Calculated properties

According to r²SCAN+D3(BJ), SnZrCl₆ (R-3) has a min. optical phonon freq. at Γ (imag. as negative) of 48.21 cm^-1, an average high-frequency dielectric constant of 4.434 and a mean long-wavelength refractive index of 2.106. At the RPA@r²SCAN level, VCr2 (I4/mmm) shows a formation energy of -0.06 eV atom⁻¹. According to MS0, Sc₄FeRu₃ (Im-3m) (remark: doubtful) has a cell volume per atom of 16.8 Å³ per atom. According to DFT (r2SCAN), Mg₂CdZnTe₄ (P3m1) has a formation energy of -0.79 eV atom⁻¹. At the optB88-vdW level, SrPt₃Ga₂ (P6/mmm) shows a cell volume per atom of 18.8 Å³ per atom. At the DFT (LDA) level, monoclinic Ba₂BiTaO₆ (remark: doubtful: it includes the strain energy of another functional's geometry) shows a formation energy of -2.86 eV atom⁻¹. According to hybrid DFT (HSE06), Ag₄SnIn (P4/mmm) has a density of states within about 0.2 eV of the Fermi energy of 0.286 states/eV per atom. At the PET-OMAD-S (machine-learned potential) level, Pb₂HgSnSe₄ (P2/m) shows a formation energy of -0.39 eV atom⁻¹. According to hybrid DFT (HSE06), tetragonal HfO₂ (uniaxial [001] strain of +4.5%) has a mean ε_trans of -0.370 %. At the r²SCAN+rVV10 level, SnHfSi2O8 (P2/m) shows an orientationally averaged effective hole mass (harmonic average) of 1.526 m_0. According to DFT (r2SCAN), IrPdO4 (Cmmm) has a total magnetic moment per atom of 0.20 μB per atom. According to DFT (r2SCAN), SrSn₂SbAs (C2/m) has a mass per unit volume of 5.684 g/cc, an avg. NN distance rNN of 2.920 angstrom, a lattice constant a of 18.54 angstrom, a lattice parameter b of 4.380 angstrom, a unit cell dimension c of 7.576 angstrom and a ∠(a, c) of the conventional cell of 97.69 °. According to MACE-MPA-0 (machine-learned potential), Sc₃In₂Al (P4/mmm) has a formation energy of -0.44 eV atom⁻¹. According to PET-MAD-S 1.6 (machine-learned potential), NaMg2AlTe4 (I-42m) has a cell volume per atom of 34.0 Å³ per atom. According to DFT (r2SCAN), YRu₂GaSi (I4mm) has an electrical resistivity at 300 K of 42.8 μΩ-cm. According to DFT-PBEsol, HgSc4Sb4S (R3m) has a CBM effective mass of 0.36 m_0.